DFT results

[r²SCAN] layered hexagonal (held flat) ZnO with Li on 4.17% of the cation sites and B on 4.17% of the cation sites, stress-free, one quasi-random Zn44Li2B2O48 cell (remark: not checked against measurements): energy relative to the wurtzite phase = 125.9 meV per formula unit
[r2SCAN molecular dynamics] initially bare Si(100), with buckled dimers (p(2×2)), after adding 13.5 F per nm², one impact of a neutral 50 eV Ar atom, incident along the normal, aimed at a point 0.1 Å from the highest Si atom, on a line that passes 1.30 Å from F 0.8 Å above the top and 1.50 Å from F 0.6 Å above the top, slab at 0 K, depths below the host's highest atom, negative above it (remark: one trajectory, not a mean): distance from the projectile to its nearest atom (at 0.8 fs) = 3.23 Å, distance from the projectile to its nearest atom (at 5 fs) = 2.65 Å, distance from the projectile to its nearest atom (at 9.2 fs) = 2.12 Å, distance from the projectile to its nearest atom (at 13.6 fs) = 1.73 Å, distance from the projectile to its nearest atom (at 19 fs) = 1.36 Å, distance from the projectile to its nearest atom (at 20.2 fs) = 1.40 Å
[DD-RSH-CAM] cubic ordered Mg0.75Cd0.25Te (P-43m, no. 215), P_i, ordered alloy (remark: a lower state may be missing; this method missed its lab check): lowest stable charge = -1 e
[r2SCAN on r2SCAN+rVV10 geometries] fluorinated monoclinic HfO2(-111), with 18.3 F per nm², surface Hf atom (bonded to 5 F and 2 O, and to O of the adsorbate; 1.2 Å below the adsorbate-free surface's top heavy atom) beside adsorbed atomic O, coverage 0.76 per nm² (remark: the surface is metastable, as it has a lower form; a bond of the surface opens): Bader charge of Hf (ground state) = 2.77 e, Bader charge of Hf (with the core hole, counting its charge) = 2.98 e
[LDA on r2SCAN+rVV10 geometries] substrate-free ZrO2 film 6 cation layers thick, cut parallel to the (001) plane of the monoclinic P21/c crystal, 2×1 cell, bare, 1 Ca_Zr + 1 V_O per 54 Å² cell, dopants in the second cation layer (remark: the same calculation in r2SCAN+rVV10 missed its lab check; includes a move of the O vacancy to the surface; the doped film is only metastable with the dopants in the middle): segregation energy from the film's middle (negative if favorable) = -0.579 eV per Ca
[ωB97M-V/C-PCM//B3LYP-D4] the aqueous cleavage of the B-O bond of BF2-OSi(OH)3 (a cluster model of borosilicate glass) by water (helped by NH3), 3 further explicit waters, etchant at 1 mol/L, associative path (remark: this method missed its lab check; no saddle was found, so a constrained structure stands in for it; in ωB97M-V/SMD it lies below a neighboring minimum, so is no barrier from that side): Gibbs energy of the first transition state relative to the separated reactants (B-O forms and 2 H transfers, 25 °C) = 9.3 kJ/mol
[r²SCAN] W solute at the Σ7(321)[-111] STGB of fcc Cu, solute swapped for a Cu atom 3.0 Å from the plane of the boundary, one per 0.96 nm² of boundary area (remark: this method missed its lab check): segregation energy from a substitutional site in bulk Cu (negative if bound) = -0.36 eV
[HSE06] argutite (GeO2), Hg_Ge, lowest formation energy configuration for each q (remark: not checked against measurements): lowest principal value of the elastic dipole (positive if it expands the crystal) (charge -2, Fermi level at the valence band top) = 20.4 eV, middle principal value of the elastic dipole (positive if it expands the crystal) (charge -2, Fermi level at the valence band top) = 35.8 eV, highest principal value of the elastic dipole (positive if it expands the crystal) (charge -2, Fermi level at the valence band top) = 37.6 eV
[HSE06] cassiterite (SnO2), Tc_Sn, charge +1, spin 1, about C2h symmetry, nucleus: O with 1 Tc at 1.99 Å and 2 Sn at 2.09 to 2.10 Å, 1.99 Å from the atom with the most spin, mean of 2 alike: principal ¹⁷O hyperfine value (smallest in size) = 0.00 MHz, principal ¹⁷O hyperfine value (middle in size) = 5.41 MHz, principal ¹⁷O hyperfine value (largest in size) = -10.7 MHz, core-polarization part of the isotropic ¹⁷O hyperfine coupling = 4.13 MHz
[PBEsol on r2SCAN geometries] hexagonal MoP (P-6m2, no. 187), Ge_Mo, Δμi ≤ 0 and vacancy E_f ≥ 0 as the only bounds on the rich limits, no limits from other compounds (remark: not checked against measurements): solution energy (Mo-rich, Ge from bulk Ge) = 3.97 eV, solution energy (P-rich, Ge from bulk Ge) = 2.44 eV
[RPBE on r2SCAN geometries] hexagonal NbB2 (P6/mmm, no. 191), vacancy-mediated migration of In, substitutional on the Nb site, paired with V_Nb (remark: not checked against measurements; activation energies built on it missed their lab check): migration barrier (within the (001) plane) = 5.47 eV, upper bound on the migration barrier (in all three dimensions) = 7.85 eV, top of the highest hop in which the guest moves (above the lowest guest-vacancy pair) = 0.86 eV
[HSE06 ΔSCF on r2SCAN geometries] amorphous phase of InGaZnO4 (3 K/ps quench), In atom (with a share of the trapped electrons; neighbours O at 2.24, 2.29 and 2.39 Å; nearest metal Zn at 3.03 Å; 4.14 Å from the defect) at interstitial H (charge -1; as a hydroxyl; nearest metals Ga at 2.4 Å, Ga at 2.4 Å, Zn at 2.6 Å, Ga at 3.2 Å and Ga at 3.3 Å) (remark: not checked against measurements; a learned potential made the glass; it may ionize in a larger cell; metals trap two of the electrons, and in HSE06 such forms are almost never as stable as charge +1; without the cell's charged background, about 0.2 eV higher per unit of positive charge): core-level In 3d binding-energy shift (relative to its element's mean in the defect-free film) = -0.98 eV
[DD-r2SCAN] wurtzite ZnO (P63mc), P on O's site, net spin 0 μB at charge +5 and 1 μB at charge +4, in a metastable form at charge +5 (remark: it has rearranged away from the named sites; the same atoms are lower as another defect; one charge is never the lowest (negative U); an unsure charge correction): mass-weighted displacement ΔQ between the charge states (+5/+4) = 5.92 amu^½ Å, largest displacement of an atom between the charge states (+5/+4) = 0.47 Å
[PBE0-D3(BJ) on r2SCAN+rVV10 geometries] B- and P-doped silica glass with B:P:Si = 3:2:14 (simulated as Si28B6P4O75), reaction P=O + HCl → P(Cl)-OH of one molecule with one P=O bond, for one 1.45 Å P=O bond chosen for a low-energy transition state, attacked P bonded to 4 O, double-bonded O to 1 P (remark: not checked against measurements; the glass is a bond-switching model): energy of the molecule beside the bond before it reacts (relative to the free gas and the empty glass) = -0.48 eV
[B3LYP-D4/C-PCM] first intermediate in the aqueous cleavage of the Si-Ge bond of SiH-Ge at a corner of a ten-atom cage cut from silicon and capped with H, as on a (111) face, with Si elsewhere (a cluster model of SiGe) by HF, 3 further explicit waters, etchant at 1 mol/L, associative path; at this point: adduct: Si-Ge distance (bond to the leaving group) = 2.600 Å, Si-F distance (new bond) = 1.853 Å, angle between the new bond and the bond to the leaving group = 176 degrees
[r²SCAN] amorphous In-Ga-Zn oxide (In:Ga:Zn = 3:1:1), O atom (bonded to 3 In and 1 Zn; 3.50 Å from the defect) at an O vacancy with one H 2.8 Å away (charge -1; as H on metal; the missing O was bonded to 3 In; the metals nearest to the vacant site are In at 1.6 Å, In at 1.8 Å, In at 2.3 Å, In at 3.2 Å and Ga at 3.6 Å) (remark: such values missed their lab check; a learned potential made the glass; it may ionize in a larger cell; metals trap two of the electrons, and in HSE06 such forms are almost never as stable as charge +1): quadrupole coupling C_Q of ¹⁷O = 3.26 MHz, field-gradient asymmetry η = 0.49